Computed values

According to DFT (PBEsol), MnFePdNi5 (space group P4/mmm) (-2.25% biaxial strain in the (001) plane, other dimensions held) has an average nearest-neighbor distance of 2.460 Å, a shortest Mn–neighbor distance in the first coordination shell of 2.455 Å and a maximum distance from Mn to its first-shell neighbors of 2.473 Å.
According to DFT (PBEsol), ZnS (zinc sulfide) (space group P63mc) (+1.5% strain along [0001], no Poisson relaxation) has an average nearest-neighbor distance of 2.329 Å, a shortest Zn–neighbor distance in the first coordination shell of 2.329 Å and a maximum distance from Zn to its first-shell neighbors of 2.343 Å.
According to DFT (PBE), a sheet of WTaTe4 (-0.75% biaxial strain in its plane) has an average nearest-neighbor distance of 2.783 Å, an out-of-plane distance between the outermost atoms of 4.319 Å, a shortest Ta–neighbor distance in the first coordination shell of 2.769 Å and a maximum distance from Ta to its first-shell neighbors of 2.921 Å.
At the r2SCAN meta-GGA level, Na2La2Zr3O10 (space group I4/mmm) (at the lattice parameters of Na2La2Ti3O10) shows an average nearest-neighbor distance of 2.020 Å and a mean first-shell distance at the Zr site of 1.969 Å.
According to DFT (PBEsol), PtIrSi (space group F-43m) (on the lattice of PtNiSi) has an average nearest-neighbor distance of 2.405 Å and an average distance from the Ir site to its 8 nearest neighbors of 2.405 Å.
According to DFT (PBE), a two-dimensional crystal of SnSTe has an average nearest-neighbor distance of 2.748 Å, an out-of-plane distance between the outermost atoms of 3.322 Å, a cell length a of 3.881 Å and an average distance from the Sn site to its 3 nearest neighbors of 2.654 Å.
At the DFT (PBE) level, ZrNbN2 (space group P3m1) (applied [11-20]–[1-100] shear of +2.25%) shows an average nearest-neighbor distance of 2.228 Å, a shortest Nb–neighbor distance in the first coordination shell of 2.202 Å and a maximum distance from Nb to its first-shell neighbors of 2.257 Å.
According to DFT (PBE), CuGaBTe4 (space group I-4) (-3% strain along [001], no Poisson relaxation) has an average nearest-neighbor distance of 2.381 Å, a shortest Te–neighbor distance in the first coordination shell of 2.289 Å and a maximum distance from Te to its first-shell neighbors of 2.652 Å.
At the DFT (PBEsol) level, MgZnSc4O8 (space group F-43m) (at the lattice parameters of MgZnGa4O8) shows an average nearest-neighbor distance of 1.943 Å and an average distance from the Sc site to its 6 nearest neighbors of 2.032 Å.
At the DFT (PBEsol) level, monoclinic Cu2GeS3 (space group Cc) (+2% biaxial strain in the (001) plane, other dimensions held) shows an average nearest-neighbor distance of 2.268 Å, a shortest S–neighbor distance in the first coordination shell of 2.244 Å and a maximum distance from S to its first-shell neighbors of 2.367 Å.
At the DFT (PBE) level, a sheet of ZrAsBr (+4% biaxial strain in its plane) shows an average nearest-neighbor distance of 2.738 Å, an out-of-plane distance between the outermost atoms of 3.114 Å, a shortest Zr–neighbor distance in the first coordination shell of 2.637 Å and a maximum distance from Zr to its first-shell neighbors of 2.941 Å.
At the r2SCAN meta-GGA level, NbAs (niobium arsenide) (space group I41md) (at the lattice parameters of NbP) shows an average nearest-neighbor distance of 2.543 Å and an average distance from the As site to its 6 nearest neighbors of 2.543 Å.
According to DFT (PBEsol), ZrTi5N6 (space group C2/m) (+1.5% strain along [100], no Poisson relaxation) has an average nearest-neighbor distance of 2.100 Å, a shortest N–neighbor distance in the first coordination shell of 2.070 Å and a maximum distance from N to its first-shell neighbors of 2.214 Å.
At the DFT (PBEsol) level, Te3MoO12 (space group Im-3m) (remark: doubtful) shows an average nearest-neighbor distance of 1.888 Å, a cell length a of 7.561 Å and an average distance from the Te site to its 5 nearest neighbors of 1.892 Å.
At the DFT-LDA level, SnSi3C4 (space group P-43m) (+1.6% strain along [111], no Poisson relaxation) shows an average nearest-neighbor distance of 1.931 Å, a shortest Sn–neighbor distance in the first coordination shell of 2.097 Å and a maximum distance from Sn to its first-shell neighbors of 2.107 Å.
According to DFT-LDA, InSbTe3 (space group C2) (at the lattice parameters of BiSbTe3) has an average nearest-neighbor distance of 2.893 Å and an average distance from the In site to its 6 nearest neighbors of 3.075 Å.
According to DFT (PBE), Cd6S3SeTe2 (space group P3m1) (+4.5% biaxial strain parallel to (0001), zero out-of-plane strain) has an average nearest-neighbor distance of 2.693 Å, a shortest Cd–neighbor distance in the first coordination shell of 2.602 Å and a maximum distance from Cd to its first-shell neighbors of 2.925 Å.
At the DFT (PBEsol) level, a two-dimensional crystal of Ge2SSe shows an average nearest-neighbor distance of 2.444 Å, an out-of-plane distance between the outermost atoms of 2.494 Å, a cell length a of 3.850 Å, a unit-cell parameter b of 4.036 Å and a mean first-shell distance at the Ge site of 2.644 Å.
According to DFT (PBE), a two-dimensional crystal of ZrSnS4 (strained -0.5% along both in-plane axes) has an average nearest-neighbor distance of 2.570 Å, an out-of-plane distance between the outermost atoms of 2.949 Å, a shortest S–neighbor distance in the first coordination shell of 2.565 Å and a maximum distance from S to its first-shell neighbors of 2.648 Å.
According to DFT (PBE), Mg3SnO4 (space group C2/m) (at the lattice parameters of Mg3ZnO4) has an average nearest-neighbor distance of 2.040 Å and an average distance from the Sn site to its 6 nearest neighbors of 2.331 Å.
At the DFT (PBEsol) level, Ta2O5 (tantalum pentoxide) (space group Pbam) (applied [100]–[010] shear of +1.2%) shows an average nearest-neighbor distance of 1.864 Å, a shortest O–neighbor distance in the first coordination shell of 1.819 Å and a maximum distance from O to its first-shell neighbors of 2.043 Å.
At the r2SCAN meta-GGA level, In2AlNAs2 (space group Imm2) (applied [001]–[010] shear of +2.4%) shows an average nearest-neighbor distance of 2.327 Å, a shortest In–neighbor distance in the first coordination shell of 2.294 Å and a maximum distance from In to its first-shell neighbors of 2.587 Å.
According to DFT (PBE), GaAl2N3 (space group Cmc21) (at the lattice parameters of InAl2N3) has an average nearest-neighbor distance of 1.977 Å and an average distance from the Ga site to its 4 nearest neighbors of 2.044 Å.
According to DFT (PBE), ZB gallium arsenide (+2.4% biaxial strain parallel to (110), zero out-of-plane strain) has an average nearest-neighbor distance of 2.518 Å, a shortest As–neighbor distance in the first coordination shell of 2.518 Å and a maximum distance from As to its first-shell neighbors of 2.539 Å.
At the DFT (PBEsol) level, Ta2TiVC4 (space group P2/m) (+2% biaxial strain parallel to (010), zero out-of-plane strain) shows an average nearest-neighbor distance of 2.180 Å, a shortest Ta–neighbor distance in the first coordination shell of 2.206 Å and a maximum distance from Ta to its first-shell neighbors of 2.237 Å.
At the DFT (PBEsol) level, Zn6S5Se (space group P-4m2) (+4.5% uniaxial strain along [110], other dimensions held) shows an average nearest-neighbor distance of 2.368 Å, a shortest S–neighbor distance in the first coordination shell of 2.360 Å and a maximum distance from S to its first-shell neighbors of 2.362 Å.
At the DFT (PBEsol) level, Pt2NCl (space group P-4m2) (+1.6% biaxial strain parallel to (001), zero out-of-plane strain) shows an average nearest-neighbor distance of 2.136 Å, a shortest N–neighbor distance in the first coordination shell of 2.019 Å and a maximum distance from N to its first-shell neighbors of 2.019 Å.
According to DFT (PBE), CuInSTe (space group I212121) (applied [100]–[010] shear of +2.4%) has an average nearest-neighbor distance of 2.470 Å, a shortest Te–neighbor distance in the first coordination shell of 2.630 Å and a maximum distance from Te to its first-shell neighbors of 2.807 Å.
At the DFT (PBE) level, Mg4SnO5 (space group R-3m) (at the lattice parameters of Mg4ZnO5) shows an average nearest-neighbor distance of 2.100 Å and an average distance from the Sn site to its 6 nearest neighbors of 2.430 Å.
At the DFT (PBE) level, a two-dimensional crystal of Tl3Ga3Se4Te2 shows an average nearest-neighbor distance of 2.597 Å, an out-of-plane distance between the outermost atoms of 5.529 Å, a cell length a of 4.106 Å, a unit-cell parameter b of 21.40 Å and an average distance from the Tl site to its 4 nearest neighbors of 2.805 Å.
According to DFT (PBEsol), alpha-tantalum hemicarbide (space group P-3m1) (-1.5% biaxial strain parallel to (0001), zero out-of-plane strain) has an average nearest-neighbor distance of 2.161 Å, a shortest Ta–neighbor distance in the first coordination shell of 2.161 Å and a maximum distance from Ta to its first-shell neighbors of 2.161 Å.
At the rev-vdW-DF2 level, ScB2N3 (space group P63/mmc) (at the lattice parameters of AlB2N3) shows an average nearest-neighbor distance of 1.798 Å and an average distance from the Sc site to its 6 nearest neighbors of 2.503 Å.